Simulation summary

ZnBe2S3 (Cc) by PET-MAD-S 1.6 (machine-learned potential) => E_f -1.17 eV per atom
silver aluminum bismuth selenide (AgAl3Bi2Se2) (P-4m2), pressure: 1 GPa by GGA-PBEsol => V/N 27.4 Å^3/atom
Mn13CoIr2 (P4/mmm) by HSE03 (remark: doubtful: it relaxed to a cell whose proportions differ from the given one's by over 8%) => calculated energy band gap 0.00 eV
Cs2KHTe2O8 (C2/m) by MACE-MPA-0 (machine-learned potential) => E_f -1.43 eV per atom
barium cobalt vanadium oxide (Ba3CoV2O9) (P-3m1) by LDA => near-Fermi-level density of states (DOS, window half-width ≈ 0.4 eV) 0.214 states/eV per atom, spin polarization near the Fermi level -94.72 %, largest local magnetic moment (spin contribution) 2.496 μB
CuGeF4 (C2/c), pressure: 3 GPa by r²SCAN => d_max from F to its first coordination shell 2.253 Å, relative volume change -6.892 %
Au2CuZn (P4/mmm) by GGA-PBEsol => E_f -0.15 eV per atom
intermetallic BaSrHgPb (F-43m) by r²SCAN => E_f -0.74 eV per atom